1. BaPbSe2 in P6_3/mmc, No. 194, cell parameters taken from BaCaSe2: SCAN calculated direct band gap 1.605 eV
2. cadmium hafnate (CdHfO3) in R-3, No. 148, cell parameters taken from MgHfO3: HSE06 hybrid DFT calculated direct band gap 5.483 eV